Simulation summary

Cu$_2$HgSnSe$_3$Te (No. 8), -1% (010) biaxial strain / r2SCAN meta-GGA / volume: 26 A^3/atom